* hexagonal UNiAl(10-10) [P-62m, no. 189], top layer U, then Ni: DFT (r2SCAN) work function 2.91 eV
* monoclinic Sc6N5(010) [C2/m, no. 12], top layer a half layer of Sc2N, then Sc2N2: DFT (r2SCAN) work function 2.64 eV
* rhombohedral SrZrAs2(10-11) [R-3m, no. 166], top layer Sr, then As: r2SCAN+rVV10 work function 2.23 eV
* monoclinic NiPt3Si4(100) [P2_1/m, no. 11], top layer a half layer of Si, then Si and Ni2Pt2: DFT (r2SCAN) work function 4.96 eV
* antiperovskite La3InO [Pm-3m], (111) surface, ending in O over La3In: r2SCAN+rVV10 work function 3.51 eV
* rhombohedral CeB2C(10-11) [R-3m, no. 166], top layer B2C, then Ce: DFT (r2SCAN) work function 4.26 eV
* tetragonal Ba2TaO4(101) [I4/mmm, no. 139], top layer Ba, then O: DFT (r2SCAN) work function 2.19 eV
* orthorhombic Ti5Si4(010) [Pnma, no. 62], top layer Si, then Ti: DFT (r2SCAN) work function 5.07 eV
* orthorhombic W3O7(PO4) [P2_12_12_1, no. 19], (011) slab, top layer WO (out of WO2), then O (out of WO2) and OP: DFT (r2SCAN) work function 6.33 eV
* Lu2CoAl3 [P63/mmc], (0001) surface, ending in half a plane of Lu over Co: DFT (r2SCAN) work function 3.54 eV
* YbRh2 [Fd-3m], (311) surface, ending in Rh over Yb: DFT (r2SCAN) work function 3.91 eV
* monoclinic Ni2CoSe4(001) [C2/m, no. 12], top layer a half layer of Ni, then Se: DFT (r2SCAN) work function 5.26 eV